## oxygen vacancy with 2 incorporated fluorine atoms near the interface of amorphous Al2O3 on amorphous SiO2, 1.2 angstroms inside the Al2O3 (amorphous) from interface 1
r2SCAN results
remark: one site in one model; a nearby site is lower; a lower state of another sort isn't counted; includes a wider rearrangement of the stack; a lower structure may be missing; not checked against measurements
binding energy (positive if bound) relative to 2 separate atoms of interstitial F 5.1 Å into the amorphous Al2O3 (Fermi level at the VBM of amorphous Al2O3): 3.00 eV